Simulation summary

formula & method & remark & dielectric constant κ (static) \\
\hline
glassy Nb2O5-La2O3 (molar ratio 70:30) & r2SCAN meta-GGA & a learned potential made the glass & 21.4 \\
glassy In2O3-SiO2-ZnO (molar ratio 33.3:40:26.7) & r2SCAN meta-GGA & a learned potential made the glass & 12.3 \\
amorphous Si34Zr34Ti32 oxide & r2SCAN meta-GGA & a learned potential made the glass & 12.9 \\
glassy Zr0.47Al0.31Hf0.11Y0.11O0.8N0.66 & r2SCAN meta-GGA & a learned potential made the glass & 20.9 \\
glassy Si0.85B0.15O0.2N1.15 & r2SCAN meta-GGA & a learned potential made the glass & 7.75 \\
glassy Se60Ge35As5 & r2SCAN meta-GGA & a learned potential made the glass & 10.4 \\
amorphous Al82Zr18 oxynitride with 16% N & r2SCAN meta-GGA & a learned potential made the glass & 12.1 \\
glassy Ta2O5-BaO-Nb2O5 (molar ratio 84:11.3:4.7) & r2SCAN meta-GGA & a learned potential made the glass & 19.3 \\
glassy In2O3-SnO2-WO3-Ga2O3 (molar ratio 31.5:37.8:22.4:8.4) & r2SCAN meta-GGA & a learned potential made the glass & 14.8 \\
glassy In2O3-ZnO-GeO2 (molar ratio 38.9:47.2:13.9) & r2SCAN meta-GGA & a learned potential made the glass & 14.2 \\
glassy Si0.68Al0.32O1.2N0.42 & r2SCAN meta-GGA & a learned potential made the glass & 6.65 \\
glassy HfO2-Sc2O3 (molar ratio 78.8:21.2) & r2SCAN meta-GGA & a learned potential made the glass & 19.1 \\
glassy Se47Sb22Si19Ge12 & r2SCAN meta-GGA & a learned potential made the glass & 13.6 \\
amorphous Sr47Al34Hf19 oxide & r2SCAN meta-GGA & a learned potential made the glass & 12.8 \\
glassy In2O3-GeO2-Ga2O3 (molar ratio 50:46.2:3.8) & r2SCAN meta-GGA & a learned potential made the glass & 14.4 \\
amorphous Si66H34 at 2.132 g/cm³ & r2SCAN meta-GGA & a learned potential made the glass & 12.7 \\
amorphous Si69Li26Zn5 oxide & r2SCAN meta-GGA & a learned potential made the glass & 5.29 \\
glassy Al2O3-SiO2 (molar ratio 50.4:49.6) & r2SCAN meta-GGA & a learned potential made the glass & 7.02 \\
glassy SiO2-Y2O3-GeO2 (molar ratio 80:8.1:11.9) & r2SCAN meta-GGA & a learned potential made the glass & 5.45 \\
glassy As47Se31Te17S5 & r2SCAN meta-GGA & a learned potential made the glass & 13.6 \\
glassy SiO0.55N0.97 & r2SCAN meta-GGA & a learned potential made the glass & 7.00 \\
amorphous In62Zn30Ge8 oxide & r2SCAN meta-GGA & a learned potential made the glass & 14.7 \\
amorphous Si52Al25Zr23 oxide & r2SCAN meta-GGA & a learned potential made the glass & 7.17 \\
glassy Te49Ge34Se17 & r2SCAN meta-GGA & a learned potential made the glass & 20.6 \\